DFT results

amorphous indium gallium zinc oxide with an atomic ratio of In:Ga:Zn = 4:2:3, O atom (neighbours Ga at 1.82 Å (which has 4 O), Ga at 1.85 Å (4 O), In at 2.07 Å (5 O); 2.33 Å from the defect) at an O vacancy (charge +2; the missing O was bonded to 2 In, 1 Ga and 1 Zn; nearest metals Ga at 2.0 Å, In at 2.1 Å, In at 2.5 Å, Zn at 2.6 Å and Zn at 3.2 Å) by r2SCAN meta-GGA (remark: such values missed their lab check; a learned potential made the glass) → quadrupole coupling C_Q of ¹⁷O 4.62 MHz, field-gradient asymmetry η 0.61
adlayer of CH<sub>3</sub>O on the Si termination of Mo<sub>5</sub>Si<sub>3</sub>(110), A = 1.01 nm² by r2SCAN+rVV10//rev-vdW-DF2 (remark: not checked against measurements) → mean formation energy per adsorbate (1.0 per nm², against CH4(g), H2O(g) and H2(g)) -0.05 eV, mean formation energy per adsorbate (2.0 per nm², against CH4(g), H2O(g) and H2(g)) -0.02 eV, mean formation energy per adsorbate (3.0 per nm², against CH4(g), H2O(g) and H2(g)) 0.01 eV, mean formation energy per adsorbate (6.0 per nm², against CH4(g), H2O(g) and H2(g)) 0.15 eV, mean formation energy per adsorbate (8.0 per nm², against CH4(g), H2O(g) and H2(g)) 0.23 eV, mean formation energy per adsorbate (9.0 per nm², against CH4(g), H2O(g) and H2(g)) 0.33 eV
monoclinic HfO<sub>2</sub>, Va<sub>O</sub>, charge -2, spin 1, on the O site with 4 Hf at a mean 2.20 Å, about C1 symmetry, nucleus: Hf with 6 O at 2.10 to 2.26 Å, with the most spin by DD-PBE0 on HSE06 geometries (remark: the ground state is unsure) → net spin on the atom (in its Voronoi cell) 0.364 electrons
gaseous GeMe3(NEtMe), name: (ethylmethylamino)trimethylgermane by ωB97X-D3(BJ) → largest C-Ge-N angle 112 degrees
a free-standing (0001) film of 3 cation layers cut from wurtzite (P63mc) GaN, 2×2 cell, with 3 × (F⁻ added on the positive face and H⁺ added on the negative face) per 35 Å² cell by LDA on r2SCAN+rVV10 geometries (remark: not checked against measurements; sensitive to the arrangement of H) → vacuum level at the polarization's positive face minus that at its negative face 3.23 eV
a-Si<sub>3</sub>N<sub>4</sub> surface bearing 4.3 NH<sub>2</sub> groups and 4.3 NH groups per nm², reaction [C5H7O2]* + Mo(C6H6)2 → [C5H7O2]Mo(C6H6)* + C6H6 at a full inhibitor layer of acetylacetone (enol) (bound by Hacac + NH2* → C5H7O2* + NH3; 3.4 per nm²), 1.16 nm² slab cell, gas phase at 10 Pa by transition-state theory on HSE06-D3(BJ)//r2SCAN+rVV10 (remark: not checked against measurements; a structure isn't fully relaxed; from a constrained structure, not a true saddle; its edge-sharing tetrahedra may be unusually reactive; one patch of a glass that a learned potential made; the slab has a lower form; the top may be a constrained point on the way into the layer; with estimated vibrations) → log10 of the reaction probability per collision (250 °C) -18.1
bare (111) face of copper, reaction C5H4N* + H2O → pyridine + OH* at a full inhibitor layer of pyridine (bound by pyridine → C5H4N* + ½ H2; 4.7 per nm²), supercell area of 1.48 nm² by r2SCAN+rVV10 → zero-point correction to the transition-state energy (relative to the separated reactants) -0.02 eV
diamond-cubic Ge, Zn<sub>Ge</sub> by HSE06 hybrid DFT (remark: an unsure finite-size correction; spin-orbit coupling matters here, and is left out; may be too deep; a charge may not be stable; this method missed its lab check) → transition level above valence band (0/-1) 0.21 eV, transition level below conduction band (0/-1) 0.55 eV, transition level above valence band (-1/-2) 0.33 eV, transition level below conduction band (-1/-2) 0.43 eV [experiment: Ge (Fd-3m): defect level above the valence band 0.033 eV (for Zn, acceptor), defect level above the valence band 0.0333 eV (for Zn, acceptor), defect level above the valence band 0.03 eV (for Zn, double acceptor, 0/-, Hall effect), defect level above the valence band 0.09 eV (for Zn, double acceptor, second hole)]
zinc blende GaSb (space group F-43m), Sn<sub>Ga</sub>, charge +1, defect conc. 1E20 cm-3, w/o free-carrier scattering by PBEsol (partly with r2SCAN force constants) + T-matrix and Boltzmann transport (remark: the same calculation in r2SCAN missed its lab check on dopants that give free carriers; the defect's scattering is probably a little low; the host's gap nearly or wholly closes in this functional) → lattice thermal conductivity at 300 K (with only the defect's force-constant change) 27.7 W/(m K)
reaction RhO(MeCp)* → Rh(MeCp)* + O* on Rh(211) by harmonic transition-state theory on r2SCAN+rVV10//rev-vdW-DF2 (remark: the same calculation in rev-vdW-DF2 missed its lab check on barriers; the slab's lower magnetic state isn't used) → log10 of the forward rate constant in s⁻¹ (200 °C) 11.5, log10 of the forward rate constant in s⁻¹ (300 °C) 11.7, log10 of the forward rate constant in s⁻¹ (400 °C) 11.8, log10 of the backward rate constant in s⁻¹ (300 °C, per site at unit coverages) 8.0
zinc-blende InP (space group F-43m), C on P's site, charge -1, Td symmetry, local vibrational mode: the only one, 3-fold degenerate by r2SCAN meta-GGA → isotope shift of the harmonic wavenumber (¹³C in place of ¹²C at the defect's C) -19.7 cm-1
gas-phase ligand-exchange reaction SiH<sub>2</sub>I<sub>2</sub> + Al(CH<sub>3</sub>)<sub>3</sub> → SiHI<sub>2</sub>CH<sub>3</sub> + AlH(CH<sub>3</sub>)<sub>2</sub> by transition-state theory with Eckart tunneling on ωB97M-V//ωB97X-D3(BJ) (remark: not checked against measurements) → log10 of the reaction probability per collision (100 °C, high-pressure limit) -15.7, log10 of the reaction probability per collision (200 °C, high-pressure limit) -13.7, log10 of the reaction probability per collision (300 °C, high-pressure limit) -12.4, log10 of the reaction probability per collision (400 °C, high-pressure limit) -11.4